Crystal  Symmetry  System  Theory  Remark  Result
Ag1 Mg1 Tl1 Zr1  F-43m  -  DFT (LDA)  -  DOS(EF) 0.405 states/eV per atom; average vF 4.454 10⁵ m/s
HfTiN2  P-3m1  on the lattice of HfMoN2  DFT (PBE)  -  DOS(EF) 0.561 states/eV per atom; average vF 4.036 10⁵ m/s
In1 N2 Y1  P4/mmm  +2% biaxial strain in the (001) plane, other dimensions held  DFT (PBEsol)  -  DOS(EF) 0.036 states/eV per atom; strain-induced change in total energy 12.13 meV atom⁻¹; ⟨σ∥⟩ (tension positive) 6.967 GPa
Al2 Ir1 Ta1  I-4m2  -  vdW-DF-C09  -  DOS(EF) 0.558 states/eV per atom; average vF 3.496 10⁵ m/s
Cd1 Cu1 O6 Sn2  R3  -  DFT (PBE)  -  DOS(EF) 0.363 states/eV per atom; spin polarization around the Fermi energy -100 %; maximum site-projected spin moment 0.623 μB
Mg6LaPt  Amm2  at 1.5 GPa  DFT (PBE)  doubtful  DOS(EF) 0.642 states/eV per atom
C1 Ge1 Si2  R3m  -  GFN1-xTB (tight binding)  -  DOS(EF) 0.123 states/eV per atom
Ag1 Au1 Hg2  Pmm2  -2.25% biaxial strain in the (001) plane, other dimensions held  vdW-DF-cx  -  DOS(EF) 0.316 states/eV per atom